{"compound": "vacant O site near the boundary between non-crystalline La2O3 and non-crystalline SiO2", "system": "in the amorphous La2O3, 0.5 Å away from interface 1", "method": "HISS", "remark": "one site in one model; the same calculation in HSE06 missed its lab check", "(+1/0) charge transition level above the a-La2O3 VBM [eV]": 2.63}